Calculated properties

compound & system & theory & remark & result \\
\hline
O diffusion along the coincidence interface of Rh(111) with Ti-terminated TiN(111) & matched at 16:13 surface cells, rotated by 13.9°, TiN strained by -0.4% and -0.4% & r²SCAN & this method missed its lab check; an idealized interface & energy of the segregated solute minus that at its most stable site in bulk Rh -2.79 eV \\
SiH2Cl adsorbed on Rh(211) & - & optB88-vdW//rev-vdW-DF2 & the same calculation in rev-vdW-DF2 missed its lab check; a bond is so stretched that an adsorbate may be little more than its pieces; some starts fell apart, so it may be short-lived & formation energy referenced to gas-phase SiH₄, HCl and H₂ -2.98 eV \\